monoclinic AlCa₃NaAs₂Se₂(102̄) [P2/m, monoclinic] by r2SCAN+rVV10 → surface energy 0.6 J/m²
trigonal Zr₃AsN₃(0001) [P3̄1m, trigonal] by DFT (r2SCAN) → surface energy 1.0 J/m²
cubic PtP₄F₁₂(100) [I4̄3m, cubic] by r2SCAN+rVV10 → surface energy 0.1 J/m²
cubic Pt₁₇Co₁₂(110) [I4̄3m, cubic] by DFT (r2SCAN) → surface energy 1.8 J/m²
hexagonal Y₃La₂Ge₃(101̄2) [P6₃/mcm, hexagonal] by DFT (r2SCAN) → surface energy 0.8 J/m²
tetragonal Al₄NiFe₃(112) [P4/mmm, tetragonal] by DFT (r2SCAN) → surface energy 1.9 J/m²
triclinic TaAl₃O₇(1̄21) [P1̄, triclinic] by DFT (r2SCAN) → surface energy 1.0 J/m²
tetragonal SnBaAs₂(103) [I4̄2d, tetragonal] by r2SCAN+rVV10 → surface energy 0.7 J/m²
ScNiAl [P-62m], (0001) surface, no spin by DFT (r2SCAN) → surface energy 1.8 J/m²
monoclinic TiMg₆O₈(100) [C2/m, monoclinic] by DFT (r2SCAN) → surface energy 2.6 J/m²
tetragonal VAg₂LiS₄(101) [I4̄, tetragonal] by r2SCAN+rVV10 → surface energy 0.4 J/m²
hexagonal BiSm₂Sb(202̄1) [P6₃/mmc, hexagonal] by DFT (r2SCAN) → surface energy 0.8 J/m²
rhombohedral Ru₃Ti₄(101̄1) [R3̄, rhombohedral] by DFT (r2SCAN) → surface energy 2.7 J/m²
CoScCrO4 [Imma], (211) surface by DFT (r2SCAN) (remark: may be polar) → surface energy 1.6 J/m²
spinel Sc₂CdS₄(100) by r2SCAN+rVV10 → surface energy 0.8 J/m²
orthorhombic NbHf₂ScC₃N(210) [Pmma, orthorhombic] by DFT (r2SCAN) → surface energy 1.6 J/m²
tetragonal Ni₃Fe₅(001) [P4/mmm, tetragonal] by DFT (r2SCAN) → surface energy 2.4 J/m²
hexagonal AlW₂Ti₂C₃(0001) [P6₃/mmc, hexagonal] by DFT (r2SCAN) → surface energy 2.4 J/m²
trigonal Pt₁₁Ni₁₃(101̄1) [P3̄m1, trigonal] by DFT (r2SCAN) → surface energy 1.8 J/m²
monoclinic YLuLi₂Te₄(101̄) [P2/m, monoclinic] by r2SCAN+rVV10 → surface energy 0.6 J/m²
orthorhombic VAgCs₂S₄(001) [Fddd, orthorhombic] by DFT (r2SCAN) → surface energy 0.1 J/m²
A15 SnZr₃(321) [Pm3̄n, cubic] by DFT (r2SCAN) → surface energy 1.6 J/m²
monoclinic VO₁₀N₃(101) [P2₁/c, monoclinic] by r2SCAN+rVV10 → surface energy 0.1 J/m²
orthorhombic SnYGe(021) [Cmcm, orthorhombic] by DFT (r2SCAN) → surface energy 0.9 J/m²